HISS predicts that Hf₄CuGaC₂ in P6̄m2, #187 has a near-Fermi-level density of states (DOS, window half-width ≈ 0.4 eV) of 0.379 states/eV per atom. HSE gives Hf5In2 in P-1 a near-Fermi-level density of states (DOS, window half-width ≈ 0.4 eV) of 0.679 states/eV per atom. HSE gives neutral Ga_Pd in RuPdGa₂ in Fm3̄m, #225 (32-site supercell) a near-Fermi-level density of states (DOS, window half-width ≈ 0.4 eV) of 0.338 states/eV per atom. vdW-DF-cx predicts that Ir_Co in CoSi₄ in P3₁21, #152 (substitution level 1/6) has a near-Fermi-level density of states (DOS, window half-width ≈ 0.4 eV) of 0.228 states/eV per atom. HSE gives a neutral Ir vacancy (site 3 of 3) in Ca2Ir4ZnGe3 in P-4m2 (30-atom cell) a near-Fermi-level density of states (DOS, window half-width ≈ 0.4 eV) of 0.304 states/eV per atom. GGA-PBEsol predicts that Pd substituting for Co in TiCoNiAl in F-43m (1 in 8) has a near-Fermi-level density of states (DOS, window half-width ≈ 0.4 eV) of 0.865 states/eV per atom. LAK gives Nb_W in TiV₄W in F4̄3m, #216 (substitution level 1/4) a near-Fermi-level density of states (DOS, window half-width ≈ 0.4 eV) of 1.497 states/eV per atom. BEEF-vdW gives N_C in V₄AgGaC₂ in P6̄m2, #187 (substitution level 1/8) a near-Fermi-level density of states (DOS, window half-width ≈ 0.4 eV) of 0.658 states/eV per atom. r²SCAN gives Cu_Mg in BaCaMg in I4mm, #107 (substitution level 1/9) a near-Fermi-level density of states (DOS, window half-width ≈ 0.4 eV) of 1.017 states/eV per atom. GGA-PBEsol gives neutral V_Au (site 2 of 3) in Ni₃Au₃InSn₅ in P3m1, #156 (36-site supercell) a near-Fermi-level density of states (DOS, window half-width ≈ 0.4 eV) of 0.464 states/eV per atom. DFT-LDA gives a neutral H interstitial in Zr7C2N5 in P-1 (28-atom cell) a near-Fermi-level density of states (DOS, window half-width ≈ 0.4 eV) of 0.289 states/eV per atom. vdW-DF3-opt1 predicts that O_N (next to 3 Ca and 3 Nb) in Ca₄HfNb₃N₈ in R3̄m, #166 (x_O = 12.5%) has a near-Fermi-level density of states (DOS, window half-width ≈ 0.4 eV) of 0.328 states/eV per atom. GGA-PBEsol predicts that neutral Ir_Co (next to 4 Fe and 8 Ir) in FeIr₄Co₃ in I4/mmm, #139 (32-site supercell) has a near-Fermi-level density of states (DOS, window half-width ≈ 0.4 eV) of 1.286 states/eV per atom, an electron spin polarization in an energy window around E_F of 1.29 %, a total magnetic moment per cell of 15.01 μ_B and a max. atomic spin moment m_s of 1.933 μ_B. r²SCAN gives a neutral N interstitial in Hf6NbC7 in R-3m (42-atom cell) a near-Fermi-level density of states (DOS, window half-width ≈ 0.4 eV) of 0.216 states/eV per atom. GGA-PBEsol gives Au_Zn in Mg₄NiZn in Fmmm, #69 (substitution level 1/4) a near-Fermi-level density of states (DOS, window half-width ≈ 0.4 eV) of 0.412 states/eV per atom. r²SCAN+SOC predicts that TaSn₃S₄Se₄ in P2/m, #10 has a near-Fermi-level density of states (DOS, window half-width ≈ 0.4 eV) of 0.163 states/eV per atom. GGA-PBEsol predicts that S_As in Pb₂AsI in R3m, #160 (substitution level 1/7) has a near-Fermi-level density of states (DOS, window half-width ≈ 0.4 eV) of 0.223 states/eV per atom. DFT-LDA gives a neutral Pd-on-Pt antisite in Sc5PtPd2 in Fmmm (32-atom cell) a near-Fermi-level density of states (DOS, window half-width ≈ 0.4 eV) of 1.200 states/eV per atom. GGA-PBEsol predicts that a vanadium dopant on a Zr site in ZrNi₂Si₂ in I4/mmm, #139 (substitution level 1/5) has a near-Fermi-level density of states (DOS, window half-width ≈ 0.4 eV) of 0.634 states/eV per atom, an electron spin polarization in an energy window around E_F of -0.66 %, a total magnetic moment per cell of 0.657 μ_B and a max. atomic spin moment m_s of 0.794 μ_B. LDA+U gives neutral Krᵢ in PdCuP₂O₇ in C2, #5 (33-site supercell) (remark: not the ground state) a near-Fermi-level density of states (DOS, window half-width ≈ 0.4 eV) of 0.257 states/eV per atom, an electron spin polarization in an energy window around E_F of -20.30 %, a total magnetic moment per cell of 3.004 μ_B and a max. atomic spin moment m_s of 0.731 μ_B. GGA-PBEsol predicts that F_N (next to 3 Mo and 2 Zr) in ZrMoN₂ in P6̄m2, #187 (substitution level 1/16) has a near-Fermi-level density of states (DOS, window half-width ≈ 0.4 eV) of 0.438 states/eV per atom. HSE gives Hf₂ZrTaFe₈ in P3m1, #156 a near-Fermi-level density of states (DOS, window half-width ≈ 0.4 eV) of 0.325 states/eV per atom, an electron spin polarization in an energy window around E_F of 41.20 % and a max. atomic spin moment m_s of 3.031 μ_B. DFT-LDA predicts that Mg₁₂Zn₂In₃Ga in P6̄, #174 has a near-Fermi-level density of states (DOS, window half-width ≈ 0.4 eV) of 0.378 states/eV per atom and an E_mix (ref. Mg₆ZnGa₂ and Mg₆ZnIn₂, both P6̄2m) of 0.725 meV per atom. r²SCAN predicts that Mg₂Pt in I4/mcm, #140 has a near-Fermi-level density of states (DOS, window half-width ≈ 0.4 eV) of 0.291 states/eV per atom.